Calculated properties

Mg$_3$N$_2$ (P$\bar{3}$m1), -1.5% (11$\bar{2}$0) biaxial strain by GGA-PBEsol => harmonic mean of the directional hole effective masses 0.412 m₀, E$_{strain}$ 3.594 meV atom⁻¹, mean in-plane stress σ$_∥$ (positive = tensile) -3.076 GPa
t-Se, +1.5% uniaxial strain parallel to [11$\bar{2}$0] by MS2 (remark: doubtful) => harmonic mean of the directional hole effective masses 0.422 m₀; vs measured: unstrained Se (trigonal, P3121): hole mass = 1.4 m_e (density-of-states)
Cu$_6$Si$_2$O$_7$ (P2/c) by optB88-vdW => harmonic mean of the directional hole effective masses 2.670 m₀
SnSeO (P3$_1$), +1% (0001) biaxial strain by GGA-PBEsol => harmonic mean of the directional hole effective masses 1.356 m₀, E$_{strain}$ 0.329 meV atom⁻¹, mean in-plane stress σ$_∥$ (positive = tensile) 0.319 GPa
C$_{18}$H$_{12}$N$_4$ (P$\bar{1}$), under 1.5 GPa by rVV10 (remark: doubtful) => harmonic mean of the directional hole effective masses 0.564 m₀
C7H8S (P21) by LDA => harmonic mean of the directional hole effective masses 5.459 m₀
C7H6P2 (P21) by TASK (remark: doubtful) => harmonic mean of the directional hole effective masses 4.913 m₀
SiGeC2 (P3m1), at 8 GPa by MS0 => harmonic mean of the directional hole effective masses 0.563 m₀